First-principles data

We ran DFT-PBEsol on the (110) face of gallium(III) phosphide (GaP) (d_slab = 3.9 Å) and found that its average nearest-neighbor distance is 2.282 Å, its distance between the top and bottom atomic planes of the slab is 2.333 Å and its shortest nearest-neighbor distance is 2.282 Å.
When β-GaCo(110) surface (d_slab = 12.2 Å) is calculated with DFT-PBE, the average nearest-neighbor distance is 2.464 Å, the distance between the top and bottom atomic planes of the slab is 10.62 Å and the shortest nearest-neighbor distance is 2.412 Å.
When CoRh(101̄0) surface in R3̄m, #166 (d_slab = 4.6 Å) is calculated with DFT-PBE, the average nearest-neighbor distance is 2.459 Å, the distance between the top and bottom atomic planes of the slab is 3.445 Å and the shortest nearest-neighbor distance is 2.404 Å.
When the (100) surface of IrCo2Ni in P21/m (10.3 Å film) is calculated with DFT-PBE, the average nearest-neighbor distance is 2.439 Å, the distance between the top and bottom atomic planes of the slab is 8.844 Å and the shortest nearest-neighbor distance is 2.328 Å.
When Ga₂CS(112̄0) surface in R3m, #160 (d_slab = 5.3 Å) is calculated with DFT-PBE, the average nearest-neighbor distance is 2.077 Å, the distance between the top and bottom atomic planes of the slab is 3.902 Å and the shortest nearest-neighbor distance is 1.946 Å.
We ran DFT-PBEsol on NiPtMnFe₃(110) surface in P4mm, #99 (d_slab = 3.6 Å) and found that its average nearest-neighbor distance is 2.419 Å, its distance between the top and bottom atomic planes of the slab is 1.980 Å and its shortest nearest-neighbor distance is 2.318 Å.
We ran DFT-PBEsol on the (100) surface of Ag2CuSn in P21/m (9.8 Å film) and found that its average nearest-neighbor distance is 2.696 Å, its distance between the top and bottom atomic planes of the slab is 7.953 Å and its shortest nearest-neighbor distance is 2.628 Å.
When the (100) surface of Be3Ni in I4/mmm (4.7 Å film) is calculated with DFT-PBEsol, the average nearest-neighbor distance is 2.165 Å, the distance between the top and bottom atomic planes of the slab is 3.036 Å and the shortest nearest-neighbor distance is 2.146 Å.
We ran PBE+D3(BJ) on a sheet of BiScSTe2 in R3m (1 layer) and found that its average nearest-neighbor distance is 2.875 Å, its thickness between the outermost atoms is 6.841 Å and its lattice parameter along the a axis is 4.058 Å.
When Cd₄RbAs₃(112̄0) surface in R3̄m, #166 (d_slab = 11.2 Å) is calculated with DFT-PBEsol, the average nearest-neighbor distance is 2.755 Å, the distance between the top and bottom atomic planes of the slab is 9.500 Å and the shortest nearest-neighbor distance is 2.571 Å.
When a sheet of FeSe in P4/nmm (1 layer) is calculated with rev-vdW-DF2 (remark: doubtful), the average nearest-neighbor distance is 2.299 Å, the thickness between the outermost atoms is 2.808 Å and the lattice parameter along the a axis is 3.641 Å.
When the (001) surface of alpha-MnS in Fm-3m (15.3 Å film) is calculated with DFT-PBE (remark: not the ground state), the average nearest-neighbor distance is 2.525 Å, the distance between the top and bottom atomic planes of the slab is 12.95 Å and the shortest nearest-neighbor distance is 2.491 Å.
When a (100) thin film of PbMg (slab thickness of about 11 Å, indexed in the ordered cell, Mg atoms nearest the surface replaced with In) is calculated with DFT-PBEsol, the average nearest-neighbor distance is 3.167 Å and the thickness between the outermost atoms is 8.536 Å.
We ran r2SCAN+rVV10 on a two-dimensional (2D) nanosheet of beta-zirconium(II) iodide (1 monolayer) and found that its average nearest-neighbor distance is 2.938 Å, its thickness between the outermost atoms is 4.410 Å, its lattice parameter along the a axis is 3.751 Å and its lattice parameter b is 6.873 Å.
We ran DFT-PBE on a two-dimensional (2D) nanosheet of Bi₄Sb₂Se₆Te₃ and found that its average nearest-neighbor distance is 2.897 Å, its thickness between the outermost atoms is 7.263 Å, its lattice parameter along the a axis is 7.327 Å, its lattice parameter b is 12.68 Å, its mean bond length at the Bi site for 6-fold coordination is 3.074 Å and its mean bond length at the Sb site for 6-fold coordination is 3.008 Å.
When rosiaite-type strontium metaantimonate(112̄0) surface (d_slab = 5.4 Å) is calculated with DFT-PBE, the average nearest-neighbor distance is 1.988 Å, the distance between the top and bottom atomic planes of the slab is 4.489 Å and the shortest nearest-neighbor distance is 1.859 Å.
We ran DFT-PBE on full-Heusler GaMnCo₂(110) surface (d_slab = 4.0 Å) and found that its average nearest-neighbor distance is 2.473 Å, its distance between the top and bottom atomic planes of the slab is 2.719 Å and its shortest nearest-neighbor distance is 2.467 Å.
When the (10-10) surface of Ti in P6/mmm (12.9 Å film) is calculated with DFT (LDA), the average nearest-neighbor distance is 2.626 Å, the distance between the top and bottom atomic planes of the slab is 11.27 Å and the shortest nearest-neighbor distance is 2.541 Å.
When PdBi(101̄0) surface in P6₃/mmc, #194 (d_slab = 3.7 Å) is calculated with DFT-PBEsol, the average nearest-neighbor distance is 2.749 Å, the distance between the top and bottom atomic planes of the slab is 2.050 Å and the shortest nearest-neighbor distance is 2.749 Å.
We ran DFT-PBE on AgCa(100) surface in Cmcm, #63 (d_slab = 4.1 Å) and found that its average nearest-neighbor distance is 2.958 Å, its distance between the top and bottom atomic planes of the slab is 2.171 Å and its shortest nearest-neighbor distance is 2.861 Å.
We ran DFT-PBEsol on NiRuSi₄(101) surface in P4/mmm, #123 (d_slab = 9.5 Å) and found that its average nearest-neighbor distance is 2.329 Å, its distance between the top and bottom atomic planes of the slab is 7.713 Å and its shortest nearest-neighbor distance is 2.277 Å.
We ran DFT-r2SCAN on TiHfN(010) surface in Cmmm, #65 (d_slab = 3.7 Å) and found that its average nearest-neighbor distance is 2.095 Å, its distance between the top and bottom atomic planes of the slab is 2.841 Å and its shortest nearest-neighbor distance is 2.072 Å.
When a two-dimensional (2D) nanosheet of ordered W₀.₅Mo₀.₅O₂ in Cm, #8 (1 monolayer) is calculated with PBE+D3(BJ), the average nearest-neighbor distance is 2.038 Å, the thickness between the outermost atoms is 2.470 Å, the lattice parameter along the a axis is 2.826 Å and the lattice parameter b is 4.894 Å.
When a two-dimensional (2D) nanosheet of antimony(III) sulfide (Sb₂S₃) in Pnma, #62 (1 monolayer) is calculated with PBE+D3(BJ), the average nearest-neighbor distance is 2.525 Å, the thickness between the outermost atoms is 5.105 Å, the lattice parameter along the a axis is 3.831 Å and the lattice parameter b is 10.64 Å.